Hf5Co2Te2 in Cmcm, (001) surface, slab: large
functional: RPBE
ΔE_OH* (RPBE): -1.66 eV

monoclinic Au5Pt in #12, (1 1 -2) surface plane, slab: large
functional: RPBE
ΔE_OH* (RPBE): 1.10 eV
ΔE_OOH* (RPBE): 4.21 eV
E_ads(OH) − E_ads(OOH) (RPBE): -3.112 eV

pyrite-type O2Pt, (1 1 1) surface plane
functional: RPBE
ΔE_OH* (RPBE): 0.86 eV
ΔE_OOH* (RPBE): 3.81 eV
E_ads(OH) − E_ads(OOH) (RPBE): -2.951 eV

NbAu3 in P4/mmm, (001) surface
functional: RPBE
ΔE_OH* (RPBE): 0.68 eV
ΔE_OOH* (RPBE): 3.95 eV
E_ads(OH) − E_ads(OOH) (RPBE): -3.269 eV

tetragonal Au3Pd in #139, (1 1 2) surface plane, slab: large
functional: RPBE
ΔE_OH* (RPBE): 1.33 eV
ΔE_OOH* (RPBE): 4.32 eV
E_ads(OH) − E_ads(OOH) (RPBE): -2.993 eV

tetragonal HfIn2Mg in #123, (1 1 1) surface plane
functional: RPBE
ΔE_OH* (RPBE): -1.38 eV
ΔE_Cl (RPBE): -1.73 eV
E_ads(Cl) − E_ads(OH) (RPBE): -0.348 eV

triclinic CuNiSe2 in #2, (1 0 -1) surface plane, slab: large
functional: RPBE
ΔE_OH* (RPBE): 1.11 eV
ΔE_OOH* (RPBE): 4.23 eV
E_ads(OH) − E_ads(OOH) (RPBE): -3.12 eV

Cu3AsSe3S in Cm
functional: RPBE
ΔE_OH* (RPBE): 0.60 eV
ΔE_OOH* (RPBE): 4.07 eV
E_ads(OH) − E_ads(OOH) (RPBE): -3.47 eV